DFT results

SiBaON glass (38.9 at.% Si, 2.9 at.% Ba, 13.4 at.% O and 44.8 at.% N) by r2SCAN+rVV10 (remark: a learned potential made the glass; this method failed its lab check; its conductivities tend to be low) => Allen-Feldman thermal conductivity at 600 K 1.43 W/m·K
amorphous N46Si46H8 at 2.984 g/cm³ by r2SCAN+rVV10 (remark: a learned potential made the glass; this method failed its lab check; its conductivities tend to be low) => Allen-Feldman thermal conductivity at 600 K 1.56 W/m·K
SiAlON glass (31.6 at.% Si, 7.9 at.% Al, 31.5 at.% O and 29 at.% N) by r2SCAN+rVV10 (remark: a learned potential made the glass; this method failed its lab check; its conductivities tend to be low) => Allen-Feldman thermal conductivity at 100 K 0.468 W/m·K, Allen-Feldman thermal conductivity at 150 K 0.728 W/m·K, Allen-Feldman thermal conductivity at 200 K 0.925 W/m·K, Allen-Feldman thermal conductivity at 250 K 1.07 W/m·K, Allen-Feldman thermal conductivity at 400 K 1.33 W/m·K, Allen-Feldman thermal conductivity at 500 K 1.42 W/m·K
zirconium titanium gallium aluminum oxide glass (Zr0.48Ti0.21Ga0.16Al0.15O1.845) by r2SCAN+rVV10 (remark: a learned potential made the glass; this method failed its lab check; its conductivities tend to be low) => Allen-Feldman thermal conductivity at 600 K 1.25 W/m·K
lanthanum zirconium titanium oxide glass (La0.4Zr0.31Ti0.29O1.8) by r2SCAN+rVV10 (remark: a learned potential made the glass; this method failed its lab check; its conductivities tend to be low) => Allen-Feldman thermal conductivity at 100 K 0.421 W/m·K, Allen-Feldman thermal conductivity at 150 K 0.585 W/m·K, Allen-Feldman thermal conductivity at 200 K 0.704 W/m·K, Allen-Feldman thermal conductivity at 250 K 0.788 W/m·K, Allen-Feldman thermal conductivity at 400 K 0.919 W/m·K, Allen-Feldman thermal conductivity at 500 K 0.959 W/m·K
Si-Al-O glass (cation ratio Si:Al = 76:24) by r2SCAN+rVV10 (remark: a learned potential made the glass; the cells have voids; this method failed its lab check; its conductivities tend to be low) => Allen-Feldman thermal conductivity at 600 K 1.10 W/m·K
indium aluminum zinc oxide glass (In0.59Al0.32Zn0.09O1.455) by r2SCAN+rVV10 (remark: a learned potential made the glass; this method failed its lab check; its conductivities tend to be low) => Allen-Feldman thermal conductivity at 100 K 0.412 W/m·K, Allen-Feldman thermal conductivity at 150 K 0.552 W/m·K, Allen-Feldman thermal conductivity at 200 K 0.651 W/m·K, Allen-Feldman thermal conductivity at 250 K 0.721 W/m·K, Allen-Feldman thermal conductivity at 400 K 0.832 W/m·K, Allen-Feldman thermal conductivity at 500 K 0.866 W/m·K
SiON glass (34.5 at.% Si, 58.3 at.% O and 7.2 at.% N) by r2SCAN+rVV10 (remark: a learned potential made the glass; the cells have voids; this method failed its lab check; its conductivities tend to be low) => Allen-Feldman thermal conductivity at 600 K 1.18 W/m·K
C:H glass (5 at.% H, 3.084 g/cc) by r2SCAN+rVV10 (remark: a learned potential made the glass; the glass is under strong stress; this method failed its lab check; its conductivities tend to be low) => Allen-Feldman thermal conductivity at 100 K 0.461 W/m·K, Allen-Feldman thermal conductivity at 150 K 0.932 W/m·K, Allen-Feldman thermal conductivity at 200 K 1.43 W/m·K, Allen-Feldman thermal conductivity at 250 K 1.91 W/m·K, Allen-Feldman thermal conductivity at 400 K 2.96 W/m·K, Allen-Feldman thermal conductivity at 500 K 3.39 W/m·K
IGO glass (Ga:In = 64:36) by r2SCAN+rVV10 (remark: a learned potential made the glass; this method failed its lab check; its conductivities tend to be low) => Allen-Feldman thermal conductivity at 600 K 0.921 W/m·K
amorphous B59P23Al18 oxide by r2SCAN+rVV10 (remark: a learned potential made the glass; this method failed its lab check; its conductivities tend to be low) => Allen-Feldman thermal conductivity at 600 K 0.856 W/m·K
amorphous Sb33Te35Se32 by r2SCAN+rVV10 (remark: a learned potential made the glass; this method failed its lab check; its conductivities tend to be low) => Allen-Feldman thermal conductivity at 600 K 0.172 W/m·K
Te-As glass (39 at.% As, balance Te) by r2SCAN+rVV10 (remark: a learned potential made the glass; this method failed its lab check; its conductivities tend to be low) => Allen-Feldman thermal conductivity at 600 K 0.140 W/m·K
amorphous Hf51Ti27Si22 oxide by r2SCAN+rVV10 (remark: a learned potential made the glass; this method failed its lab check; its conductivities tend to be low) => Allen-Feldman thermal conductivity at 600 K 0.902 W/m·K
amorphous Ga63Zn32Sn5 oxide by r2SCAN+rVV10 (remark: a learned potential made the glass; this method failed its lab check; its conductivities tend to be low) => Allen-Feldman thermal conductivity at 100 K 0.459 W/m·K, Allen-Feldman thermal conductivity at 150 K 0.602 W/m·K, Allen-Feldman thermal conductivity at 200 K 0.696 W/m·K, Allen-Feldman thermal conductivity at 250 K 0.761 W/m·K, Allen-Feldman thermal conductivity at 400 K 0.863 W/m·K, Allen-Feldman thermal conductivity at 500 K 0.894 W/m·K
IGTO glass (In:Ga:Sn = 78:17:5) by r2SCAN+rVV10 (remark: a learned potential made the glass; this method failed its lab check; its conductivities tend to be low) => Allen-Feldman thermal conductivity at 600 K 0.905 W/m·K
IGTO glass (In:Ga:Sn = 48:32:20) by r2SCAN+rVV10 (remark: a learned potential made the glass; this method failed its lab check; its conductivities tend to be low) => Allen-Feldman thermal conductivity at 100 K 0.442 W/m·K, Allen-Feldman thermal conductivity at 150 K 0.583 W/m·K, Allen-Feldman thermal conductivity at 200 K 0.680 W/m·K, Allen-Feldman thermal conductivity at 250 K 0.748 W/m·K, Allen-Feldman thermal conductivity at 400 K 0.852 W/m·K, Allen-Feldman thermal conductivity at 500 K 0.884 W/m·K
amorphous Hf52Nb23Al14La11 oxide by r2SCAN+rVV10 (remark: a learned potential made the glass; this method failed its lab check; its conductivities tend to be low) => Allen-Feldman thermal conductivity at 100 K 0.379 W/m·K, Allen-Feldman thermal conductivity at 150 K 0.528 W/m·K, Allen-Feldman thermal conductivity at 200 K 0.642 W/m·K, Allen-Feldman thermal conductivity at 250 K 0.727 W/m·K, Allen-Feldman thermal conductivity at 400 K 0.868 W/m·K, Allen-Feldman thermal conductivity at 500 K 0.913 W/m·K
amorphous In74Hf21Sn5 oxide by r2SCAN+rVV10 (remark: a learned potential made the glass; this method failed its lab check; its conductivities tend to be low) => Allen-Feldman thermal conductivity at 600 K 0.908 W/m·K
HfLuON glass (31.7 at.% Hf, 7.9 at.% Lu, 30.2 at.% O and 30.2 at.% N) by r2SCAN+rVV10 (remark: a learned potential made the glass; this method failed its lab check; its conductivities tend to be low) => Allen-Feldman thermal conductivity at 100 K 0.410 W/m·K, Allen-Feldman thermal conductivity at 150 K 0.542 W/m·K, Allen-Feldman thermal conductivity at 200 K 0.645 W/m·K, Allen-Feldman thermal conductivity at 250 K 0.721 W/m·K, Allen-Feldman thermal conductivity at 400 K 0.846 W/m·K, Allen-Feldman thermal conductivity at 500 K 0.884 W/m·K
Hf₁₅Al₇.₉La₆.₈Zr₆.₁O₆₄.₂ glass by r2SCAN+rVV10 (remark: a learned potential made the glass; this method failed its lab check; its conductivities tend to be low) => Allen-Feldman thermal conductivity at 100 K 0.390 W/m·K, Allen-Feldman thermal conductivity at 150 K 0.552 W/m·K, Allen-Feldman thermal conductivity at 200 K 0.676 W/m·K, Allen-Feldman thermal conductivity at 250 K 0.766 W/m·K, Allen-Feldman thermal conductivity at 400 K 0.910 W/m·K, Allen-Feldman thermal conductivity at 500 K 0.955 W/m·K
amorphous Zn52Al25Ge15In8 oxide by r2SCAN+rVV10 (remark: a learned potential made the glass; this method failed its lab check; its conductivities tend to be low) => Allen-Feldman thermal conductivity at 100 K 0.428 W/m·K, Allen-Feldman thermal conductivity at 150 K 0.559 W/m·K, Allen-Feldman thermal conductivity at 200 K 0.648 W/m·K, Allen-Feldman thermal conductivity at 250 K 0.709 W/m·K, Allen-Feldman thermal conductivity at 400 K 0.808 W/m·K, Allen-Feldman thermal conductivity at 500 K 0.840 W/m·K
Si3B2 glass (2.215 g/cc) by r2SCAN+rVV10 (remark: a learned potential made the glass; this method failed its lab check; its conductivities tend to be low) => Allen-Feldman thermal conductivity at 100 K 0.406 W/m·K, Allen-Feldman thermal conductivity at 150 K 0.553 W/m·K, Allen-Feldman thermal conductivity at 200 K 0.639 W/m·K, Allen-Feldman thermal conductivity at 250 K 0.691 W/m·K, Allen-Feldman thermal conductivity at 400 K 0.761 W/m·K, Allen-Feldman thermal conductivity at 500 K 0.780 W/m·K
lanthanum zirconium tellurium oxide glass (La0.53Zr0.4Te0.07O1.735) by r2SCAN+rVV10 (remark: a learned potential made the glass; this method failed its lab check; its conductivities tend to be low) => Allen-Feldman thermal conductivity at 600 K 0.840 W/m·K